DFT results

Calculations on Ge2BiSbTe5 (space group Cm) with PBEsol (remark: doubtful: the cell and its end members may not have kept one structure) yield a Ge2Bi2Te5–Ge2Sb2Te5 mixing energy (Cm endmembers as reference) of 2.264 meV atom⁻¹.